DFT results

- rhombohedral TiAsPS₆ (R3): r2SCAN+D3(BJ) energy of formation -0.63 eV per atom
- monoclinic InAlSe₂Te (Cm): DFT (LDA) (remark: doubtful: it includes the strain energy of another functional's geometry) energy of formation -0.48 eV per atom
- tetragonal Mg₂Y₂Au₂AgZn (P4̄m2): PET-MAD-S 1.6 (machine-learned potential) energy of formation -0.58 eV per atom
- tetragonal CaRh₂GeP (I4mm): optB88-vdW energy of formation -0.90 eV per atom